Formula & System & Functional & Remark & Result \\
\hline
a-MoO$_3$ surface (4.1 OH nm⁻²) representing the native oxide of molybdenum & reaction MoOCl4 → MoOCl3* + Cl*, 1.46 nm² cell, gas at 10 Pa & transition-state theory on HSE06-D3(BJ)//r2SCAN+rVV10 & r2SCAN+rVV10 missed its lab check on sticking probabilities; from a constrained structure, not a true saddle; one patch of a glass that a learned potential made; the product can fall back, so it assumes a further step that takes 1 s; with estimated vibrations & log10 of the net rate per site in s⁻¹, ignoring competing reactions (150 °C) -3.6; log10 of the net rate per site in s⁻¹, ignoring competing reactions (250 °C) -5.6; log10 of the net rate per site in s⁻¹, ignoring competing reactions (350 °C) -6.9; log10 of the net rate per site in s⁻¹, ignoring competing reactions (450 °C) -7.8 \\
amorphous HfO2 with 6.7 OH per nm² & reaction BCl3 → BCl2* + Cl*, 1.19 nm² cell, gas at 10 Pa & transition-state theory on rev-vdW-DF2//r2SCAN+rVV10 & this method missed its lab check on sticking probabilities; includes a surface proton's move; one patch of a glass that a learned potential made; other bonds change too & log10 of the rate constant of the reaction from the adsorbed state in s⁻¹ (250 °C) 11.7 \\